## Ti2Pd8Ge [Immm]
DFT-r2SCAN results
ε_2 at 0.5 eV excluding the intraband (Drude) term: 41
ε_2 at 0.75 eV excluding the intraband (Drude) term: 34
ε_2 at 1 eV excluding the intraband (Drude) term: 37
ε_2 at 1.25 eV excluding the intraband (Drude) term: 31
ε_2 at 1.5 eV excluding the intraband (Drude) term: 37
ε_2 at 2 eV excluding the intraband (Drude) term: 31

## BaAg₂Bi₂ [P4/nmm]
r²SCAN+rVV10 results
ε_2 at 3 eV excluding the intraband (Drude) term: 15
ε_2 at 5 eV excluding the intraband (Drude) term: 6.2

## Mo3Ru [Pm-3n]
DFT-r2SCAN results
ε_2 at 3 eV excluding the intraband (Drude) term: 25
ε_2 at 5 eV excluding the intraband (Drude) term: 15

## Ca₂Mg₂Cu₃ [C2/m]
DFT-r2SCAN results
ε_2 at 3 eV excluding the intraband (Drude) term: 5.3
ε_2 at 5 eV excluding the intraband (Drude) term: 3.2

## Y₂AgAl [Fm-3m]
DFT-r2SCAN results
ε_2 at 0.5 eV excluding the intraband (Drude) term: 55
ε_2 at 0.75 eV excluding the intraband (Drude) term: 34
ε_2 at 1 eV excluding the intraband (Drude) term: 17
ε_2 at 1.25 eV excluding the intraband (Drude) term: 23
ε_2 at 1.5 eV excluding the intraband (Drude) term: 24
ε_2 at 2 eV excluding the intraband (Drude) term: 14

## Sr₂AgZn [P4/mmm]
DFT-r2SCAN results
ε_2 at 3 eV excluding the intraband (Drude) term: 6.2
ε_2 at 5 eV excluding the intraband (Drude) term: 4.1

## Re2Co21B6 [Fm-3m]
DFT-r2SCAN results
ε_2 at 0.5 eV excluding the intraband (Drude) term: 101
ε_2 at 0.75 eV excluding the intraband (Drude) term: 67
ε_2 at 1 eV excluding the intraband (Drude) term: 54
ε_2 at 1.25 eV excluding the intraband (Drude) term: 47
ε_2 at 1.5 eV excluding the intraband (Drude) term: 38
ε_2 at 2 eV excluding the intraband (Drude) term: 31

## Sc₂Ru₅SiB₂ [P4/mbm]
DFT-r2SCAN results
ε_2 at 3 eV excluding the intraband (Drude) term: 17
ε_2 at 5 eV excluding the intraband (Drude) term: 13

## La₂Mg₄IrAu [Amm2]
DFT-r2SCAN results
ε_2 at 3 eV excluding the intraband (Drude) term: 11
ε_2 at 5 eV excluding the intraband (Drude) term: 4.9

## ordered HgTe₀.₅S₀.₅ [I-42d]
r²SCAN+rVV10 results
ε_2 at 3 eV excluding the intraband (Drude) term: 7.1
ε_2 at 5 eV excluding the intraband (Drude) term: 9.5

## MgTaRu2 [Fm-3m]
DFT-r2SCAN results
ε_2 at 0.5 eV excluding the intraband (Drude) term: 91
ε_2 at 0.75 eV excluding the intraband (Drude) term: 18
ε_2 at 1 eV excluding the intraband (Drude) term: 8.0
ε_2 at 1.25 eV excluding the intraband (Drude) term: 12
ε_2 at 1.5 eV excluding the intraband (Drude) term: 12
ε_2 at 2 eV excluding the intraband (Drude) term: 23

## Y₈SbP₃Te₄ [R-3m]
r²SCAN+rVV10 results
ε_2 at 3 eV excluding the intraband (Drude) term: 7.1
ε_2 at 5 eV excluding the intraband (Drude) term: 9.4

## YPd₄Ga₂ [P4₂/mnm]
DFT-r2SCAN results
ε_2 at 3 eV excluding the intraband (Drude) term: 11
ε_2 at 5 eV excluding the intraband (Drude) term: 5.5

## Sc₅HfAs₆ [C2/m]
DFT-r2SCAN results
ε_2 at 0.5 eV excluding the intraband (Drude) term: 1.6
ε_2 at 0.75 eV excluding the intraband (Drude) term: 4.3
ε_2 at 1 eV excluding the intraband (Drude) term: 7.7
ε_2 at 1.25 eV excluding the intraband (Drude) term: 9.6
ε_2 at 1.5 eV excluding the intraband (Drude) term: 9.8
ε_2 at 2 eV excluding the intraband (Drude) term: 12

## Ba₂AcPaN₄ [P2/m]
DFT-r2SCAN results
ε_2 at 0.5 eV excluding the intraband (Drude) term: 0.39
ε_2 at 0.75 eV excluding the intraband (Drude) term: 1.4
ε_2 at 1 eV excluding the intraband (Drude) term: 2.1
ε_2 at 1.25 eV excluding the intraband (Drude) term: 2.3
ε_2 at 1.5 eV excluding the intraband (Drude) term: 2.3
ε_2 at 2 eV excluding the intraband (Drude) term: 2.5

## YMg₃Ag₂ [P6₃/mmc]
DFT-r2SCAN results
ε_2 at 3 eV excluding the intraband (Drude) term: 6.7
ε_2 at 5 eV excluding the intraband (Drude) term: 4.4